At the HSE03 level, Mo5Ni6Al (Immm) (on the lattice of Fe5Ni6Al) shows a density of states N(E) averaged over approximately E_F ± 0.4 eV of 0.630 states/eV per atom. At the SCAN level, Ba3Bi2O7 (I4/mmm, #139) shows a density of states N(E) averaged over approximately E_F ± 0.4 eV of 0.132 states/eV per atom. At the optB88-vdW level, Sn2S2SeTe (P21/m) shows a density of states N(E) averaged over approximately E_F ± 0.4 eV of 0.195 states/eV per atom. According to PBEsol+SOC, LaMn2GeSi (I4mm) (spins alternating (001) planes) has a density of states N(E) averaged over approximately E_F ± 0.4 eV of 0.671 states/eV per atom, a largest atomic spin magnetic moment of 1.968 Bohr magnetons, a largest single-atom μ_orb (magnitude) of 0.026 Bohr magnetons and an energy relative to the FM-initialized state of -6.11 meV per Mn atom. At the PBEsol level, Ru6Cd5P (Immm, #71) shows a density of states N(E) averaged over approximately E_F ± 0.4 eV of 1.067 states/eV per atom, a degree of spin polarisation around E_F of -0.48 % and a largest atomic spin magnetic moment of 0.235 Bohr magnetons. At the LDA level, SrMg2Ir4Si4 (I-42m, #121) (-3% uniaxial strain along [100]) shows a density of states N(E) averaged over approximately E_F ± 0.4 eV of 0.385 states/eV per atom. According to HSEsol, Zr2TiV6Mn3 (Immm, #71) (-0.5% uniaxial strain along [001]) has a density of states N(E) averaged over approximately E_F ± 0.4 eV of 0.743 states/eV per atom. At the r2SCAN level, V6MnCo (Amm2, #38) shows a density of states N(E) averaged over approximately E_F ± 0.4 eV of 0.865 states/eV per atom and a configurational energy (P4/mmm ordering taken as zero) of 4.065 meV/atom.